Computed values

With HSE, we obtain for rhombohedral BaSSeSr (R3m, No. 160) a net magnetization of 0.00 μB per atom.
Calculations on orthorhombic ordered BiBr$_{0.5}$Cl$_{3.5}$ (Imm2, No. 44) with r2SCAN+rVV10 yield a net magnetization of 0.00 μB per atom.
Calculations on Si2P6O3F2 (P2) with r2SCAN+rVV10 yield a calculated Kane energy E$_{P}$ of the lowest direct interband transition of 1.97 eV.
With HSE, we obtain for rhombohedral barium cyanamide (BaCN$_{2}$) (R$\bar{3}$m, No. 166) a calculated bandgap energy of 4.01 eV.
With r²SCAN, we obtain for rhombohedral thorium nitride fluoride (ThNF) (R$\bar{3}$m, No. 166) an ion-clamped dielectric constant of 4.93.
Calculations on Li2CaTl (Fm-3m) with r²SCAN yield a net magnetization of 0.00 μB per atom.
Calculations on γ-cuprous bromide with r2SCAN+rVV10 yield a calculated bandgap energy of 0.88 eV. Experiment gives it a band gap of 3.1 eV (zincblende, low-temperature data where available).
With r2SCAN+U, we obtain for tetragonal F$_{4}$Li$_{4}$MnO (I4/mmm, No. 139) a crystallographic density D$_{x}$ of 3.22 g cm⁻³ and an energy relative to competing phases of 53 meV per atom.